[ωB97M-V/C-PCM//B3LYP-D4] wet-chemical oxidation of silicon by an aqueous HF/H2O2 mixture as modeled at the Si-Si bond of the SiH(SiH3)F-SiH3 cluster, 1 mol dm⁻³ preassociated etchant, 3 further water molecules treated explicitly, oxidation in more than one elementary step (remark: this method missed its lab check): G(adduct intermediate) − G(separated reactants) at 25 °C = 53.7 kJ/mol, G(TS2) − G(separated reactants), 2 Si–O bonds form, Si–Si breaks, O–O breaks, 25 °C = 91.2 kJ/mol, ΔG of the product complex vs. separated reactants (25 °C) = -508.0 kJ/mol